Calculated properties

Within optB88-vdW, cubic Li₂PdGa intermetallic [F4̄3m] is found to have a volume per atom of 14.3 Å³ per atom. Within HSE06, orthorhombic GaAlIn₂NSb₃ [Pmm2] is found to have a volume per atom of 26.3 Å³ per atom. tetragonal InZr₆Al intermetallic [P4/mmm] was studied in PBEsol, where its volume per atom equals 20.9 Å³ per atom. La2AgCu [P4/mmm] was studied in PBEsol, where its volume per atom equals 24.5 Å³ per atom. Within HISS, tetragonal AuAgIn₄ intermetallic [P4/mmm] is found to have a volume per atom of 23.7 Å³ per atom. rhombohedral Cs₃SbTe₃ [R3m] was studied in LDA, where its volume per atom equals 42.3 Å³ per atom. NaAgLiRhH6 [P3m1] was studied in r2SCAN+D3(BJ)-ATM, where its volume per atom equals 11.2 Å³ per atom. orthorhombic Ca₈N₂Bi₂TeSe [Amm2] was studied in r2SCAN, where its volume per atom equals 25.9 Å³ per atom.